crystal & symmetry & system & functional & remark & on-site magnetic moment of Pd in the -1 charge state, integrated over the PAW sphere [Bohr magnetons] \\
\hline
Si2CN4 & Aea2 & interstitial Pd & r2SCAN & the spin is unsure; a lower state may be missing & 0.13 \\